First-principles data

A Pt atom occupying a Cu lattice site (Pt$_{\mathrm{Cu}}$) in PdCu$_{2}$In (space group P4/mmm) (site fraction 1/16) was studied in hybrid DFT (HSE06), where its substitution energy equals -0.90 eV.
Within DFT (r2SCAN), an In atom occupying a Ga lattice site (In$_{\mathrm{Ga}}$) (12-fold site) in IrGa$_{2}$ (space group P$\bar{6}$2m) (site fraction 1/18) is found to have a substitution energy of 0.90 eV.